Computed values

Y$_8$Si$_3$Te$_4$Se (space group R$\bar{3}$m) by r2SCAN+rVV10 => formation energy per atom -1.49 eV/atom
Y$_2$Rh$_2$Pd (space group P4/mbm) by r²SCAN => mean Bader effective charge Q$_B$ of Y 1.68 e, mean Bader effective charge Q$_B$ of Rh -1.25 e, mean Bader effective charge Q$_B$ of Pd -0.86 e
NbNiAs (space group Pnma) by r²SCAN => ε″ (interband, 3 eV) 16, ε″ (interband, 5 eV) 9.6
Cd$_2$Ga$_3$CrO$_8$ (space group R$\bar{3}$m) by r2SCAN+U => occupation n_3d per Cr atom 4.1, barycentre of the filled part of the Cr 3d band referenced to the valence band edge E$_v$ -1.64 eV, occupation n_2p per O atom 5.1, barycentre of the filled part of the O 2p band referenced to the valence band edge E$_v$ -2.84 eV
Sr$_2$Mn(PO$_4$)(P$_2$O$_7$) (space group P2$_1$/c) by r2SCAN+U => formation energy per atom -2.85 eV/atom
La$_5$NiRe$_3$O$_{16}$ (space group P$\bar{1}$) by r2SCAN+U => C$_{24}$ -4.2 GPa, C$_{25}$ 7.5 GPa, C$_{26}$ -6.0 GPa, C$_{34}$ -4.5 GPa, C$_{35}$ 2.6 GPa, C$_{36}$ -13.9 GPa
CoPO4 (space group I-4) by r2SCAN+U => mean Bader atomic volume of cobalt 10.0 Å³, mean Bader atomic volume of phosphorus 2.8 Å³, mean Bader atomic volume of oxygen 18.3 Å³
C$_{26}$H$_{16}$N$_6$ (space group P$\bar{1}$) by r2SCAN+rVV10 => distance between the nearest carbon and hydrogen atoms 1.08 Å, distance between the nearest carbon and nitrogen atoms 1.15 Å, first-neighbor distance r(C–C) 1.39 Å